Calculated properties

| Formula | Symmetry | System | Functional | Remark | Anisotropic hyperfine constant b of ⁹³Nb (A∥ = a + 2b) [MHz] |
|---|---|---|---|---|---|
| monoclinic zirconium dioxide | P2_1/c, no. 14 | H_i–Nb_Zr pair, charge +1, spin 1/2, about C1 symmetry, nucleus: Nb with 7 O at 2.05 to 2.21 Å and 1 H at 2.34 Å, part of the defect and with the most spin | PBEsol on HSE06 geometries | transition-metal guests' couplings missed their lab check; the orbital term is left out, and may be large | -88.4 |
| monoclinic HfO2 | P21/c | Nb on Hf's site next to Sr on Hf's site, charge -2, spin 1/2, about C1 symmetry, nucleus: Nb with 7 O at 1.93 to 2.32 Å, part of the defect and with the most spin | DD-PBE0 on HSE06 geometries | transition-metal guests' couplings missed their lab check; the orbital term is left out, and may be large | -101 |